Calculated properties

## a 5-layer stack of WS2 in AbA BcB CbC BcB CaC stacking, sites lettered from the bottom, anions in capitals
rev-vdW-DF2 with spin-orbit coupling results
remark: not checked against measurements
E$_{VBM}$(Γ) − E$_{vac}$ (top side): -5.422 eV
VBM weight on layer 1 from the bottom: 4 %
VBM weight on layer 2 from the bottom: 21 %
VBM weight on layer 3 from the bottom: 35 %
VBM weight on layer 4 from the bottom: 30 %
VBM weight on layer 5 from the bottom: 9 %

## bilayer of α-In2Se3-type Ga2Se3 (fourfold side down) in AbBcA CaAbC stacking, registry given bottom first, anions in caps
rev-vdW-DF2 results
remark: not checked against measurements; rough, as the gap is nearly or fully closed
valence band maximum with respect to the top-surface vacuum level: -6.179 eV
E$_{C}$ − E$_{vac}$,top: -6.141 eV

## antiparallel-stacked PtSe$_{2}$ bilayer in the AbC AcB configuration, under -4% biaxial strain, stacking listed bottom to top, anions in uppercase
HSE06 on r2SCAN+rVV10 geometries results
remark: not checked against measurements
E$_{VBM}$(Γ) − E$_{vac}$ (top side): -5.593 eV
VBM weight on layer 1 from the bottom: 79 %
VBM weight on layer 2 from the bottom: 21 %
CB edge position (0.73 of the way from the zone centre to K) vs. top vacuum level: -4.295 eV
projected weight of the lowest-energy conduction band state on layer 1 from the bottom: 36 %
projected weight of the lowest-energy conduction band state on layer 2 from the bottom: 64 %

## CdBr$_{2}$ (top)/InSe (bottom) bilayer with antiparallel orientation and AbbA BaC stacking, stacking sequence read from the bottom up, capital letters denote anions, lattice-matched by strain
LDA results
remark: not checked against measurements
valence band maximum with respect to the top-surface vacuum level: -6.079 eV
E$_{C}$ − E$_{vac}$,top: -4.478 eV

## monolayer WSSe (S-W-Se from bottom to top) on monolayer MoSe$_{2}$ with AbA CbC stacking, stacking sequence read from the bottom up, capital letters denote anions, lattice-matched by strain
r2SCAN+rVV10 results
remark: not checked against measurements
E$_{VBM}$(Γ) − E$_{vac}$ (top side): -4.776 eV
VBM weight on layer 1 from the bottom: 50 %
VBM weight on layer 2 from the bottom: 50 %
E$_{CBM}$ at K w.r.t. the vacuum above the top surface: -3.641 eV
projected weight of the lowest-energy conduction band state on layer 1 from the bottom: 0.00 %
projected weight of the lowest-energy conduction band state on layer 2 from the bottom: 100 %

## 5-layer stack of BN in Ab Ca Ac Ba Ab stacking, registry given bottom first, anions in caps
HSE06 on r2SCAN+rVV10 geometries results
remark: not checked against measurements
VBM energy at 0.95 of the way from Γ to K, with the vacuum level above the slab set to zero: -6.625 eV
VBM weight on layer 1 from the bottom: 0.00 %
VBM weight on layer 2 from the bottom: 0.00 %
VBM weight on layer 3 from the bottom: 1 %
VBM weight on layer 4 from the bottom: 38 %
VBM weight on layer 5 from the bottom: 61 %

## 5-layer stack of WSe2 in AbA BcB CbC BaB AcA stacking, registry given bottom first, anions in caps
optB86b-vdW results
remark: not checked against measurements
valence band maximum with respect to the top-surface vacuum level: -5.126 eV
E$_{C}$ − E$_{vac}$,top: -4.069 eV

## 5-layer stack of MoS2 in AbA CaC AbA BaB AcA stacking, registry given bottom first, anions in caps
rev-vdW-DF2 with spin-orbit coupling results
remark: not checked against measurements
E$_{VBM}$(Γ) − E$_{vac}$ (top side): -5.603 eV
VBM weight on layer 1 from the bottom: 3 %
VBM weight on layer 2 from the bottom: 17 %
VBM weight on layer 3 from the bottom: 34 %
VBM weight on layer 4 from the bottom: 34 %
VBM weight on layer 5 from the bottom: 11 %

## monolayer of SnSe$_{2}$ stacked on an identically oriented HfSe$_{2}$ monolayer in the AbC AbC arrangement, stacking sequence read from the bottom up, capital letters denote anions, lattice-matched by strain
r2SCAN+rVV10 results
remark: not checked against measurements
E$_{VBM}$(Γ) − E$_{vac}$ (top side): -6.030 eV
VBM weight on layer 1 from the bottom: 98 %
VBM weight on layer 2 from the bottom: 2 %
energy of the conduction band bottom at M with the top-side vacuum level set to zero: -5.221 eV
projected weight of the lowest-energy conduction band state on layer 1 from the bottom: 25 %
projected weight of the lowest-energy conduction band state on layer 2 from the bottom: 75 %

## a bilayer of α-In2Se3-type In2S3 (fourfold side down) in AbBcA CbBaC stacking, sites lettered from the bottom, anions in capitals
rev-vdW-DF2 with spin-orbit coupling results
remark: not checked against measurements; rough, as the gap is nearly or fully closed; a layer's own planes slip at some shifts, so it may keep its form only by symmetry
valence band edge position E$_{V}$ relative to E$_{vac}$ above the slab (at 0.29 of the path from Γ to M): -7.187 eV
VBM weight on layer 1 from the bottom: 0.00 %
VBM weight on layer 2 from the bottom: 100 %
E$_{CBM}$ at Γ w.r.t. the vacuum above the top surface: -7.183 eV
projected weight of the lowest-energy conduction band state on layer 1 from the bottom: 91 %
projected weight of the lowest-energy conduction band state on layer 2 from the bottom: 9 %

## antiparallel bilayer of MgCl2 on H-MoTe2 in AbA CbA stacking, stacking sequence read from the bottom up, capital letters denote anions, lattice-matched by strain
optB86b-vdW results
remark: not checked against measurements
valence band maximum with respect to the top-surface vacuum level: -4.892 eV
E$_{C}$ − E$_{vac}$,top: -3.821 eV

## single-layer PtS$_{2}$ stacked on single-layer GaS in the parallel AbbA BcA arrangement, stacking sequence read from the bottom up, capital letters denote anions, lattice-matched by strain
rev-vdW-DF2 results
remark: not checked against measurements
valence band maximum with respect to the top-surface vacuum level: -6.244 eV
E$_{C}$ − E$_{vac}$,top: -4.812 eV

## van der Waals heterostructure of monolayer HfSe$_{2}$ on polar monolayer Ga$_{2}$Se$_{3}$ (α-In$_{2}$Se$_{3}$ structure), 1×1 on 1×1 supercell, polar layer strained to match, polarization pointing away from HfSe$_{2}$, which sits on the sixfold-coordinated side
r2SCAN+rVV10 results
remark: not checked against measurements
E$_{VBM}$(Γ) − E$_{vac}$ (top side): -5.915 eV
VBM weight on layer 1 from the bottom: 0.00 %
VBM weight on layer 2 from the bottom: 100 %
energy of the conduction band bottom at M with the top-side vacuum level set to zero: -5.038 eV
projected weight of the lowest-energy conduction band state on layer 1 from the bottom: 20 %
projected weight of the lowest-energy conduction band state on layer 2 from the bottom: 80 %

## stack of MoS2, WS2 and WS2 (bottom to top) in AbA BcB AbA stacking, stacking sequence read from the bottom up, capital letters denote anions, lattice-matched by strain
optB86b-vdW results
remark: not checked against measurements
valence band maximum with respect to the top-surface vacuum level: -5.382 eV
E$_{C}$ − E$_{vac}$,top: -4.343 eV

## NbOI$_{2}$-structured monolayer NbOCl$_{2}$, at +2% strain along the halogen-bridged axis with the other axis held, relaxed from a polar start
HSE06 on r2SCAN+rVV10 geometries results
remark: not checked against measurements
valence band maximum relative to the vacuum above (at X): -6.703 eV
E$_{CBM}$ at Y w.r.t. the vacuum above the top surface: -4.924 eV

## 4-layer stack of InSe in AbbA BccB CaaC BccB stacking, registry given bottom first, anions in caps
rev-vdW-DF2 with spin-orbit coupling results
remark: not checked against measurements
VBM energy at 0.15 of the way from Γ to K, with the vacuum level above the slab set to zero: -5.601 eV
VBM weight on layer 1 from the bottom: 16 %
VBM weight on layer 2 from the bottom: 34 %
VBM weight on layer 3 from the bottom: 34 %
VBM weight on layer 4 from the bottom: 16 %
E$_{CBM}$ at Γ w.r.t. the vacuum above the top surface: -5.028 eV